With LDA, we obtain for SrCa2Te3 [P-3m1, trigonal] a bulk modulus of 43 GPa. Calculations on Fe3MoAl2 [P3m1, trigonal] with PBEsol yield a bulk modulus of 180 GPa. Calculations on CdPbP2 [I-42d, tetragonal] with PBEsol yield a bulk modulus of 57 GPa. With MACE-MPA-0 (machine-learned potential), we obtain for Ta2Nb4C3N3 [P3m1, trigonal] a bulk modulus of 320 GPa. With rVV10, we obtain for GeC2N2S2 [P-1, triclinic] a bulk modulus of 14 GPa. Calculations on In3Ga2Al2P7 [R3m, rhombohedral] with PBEsol yield a bulk modulus of 76 GPa. With PET-OMAD-S (machine-learned potential), we obtain for Pt4In7Sn [P-43m, cubic] a bulk modulus of 98 GPa. With PET-OMat-S (machine-learned potential), we obtain for Ti2WB6 [R-3m, rhombohedral] a bulk modulus of 265 GPa.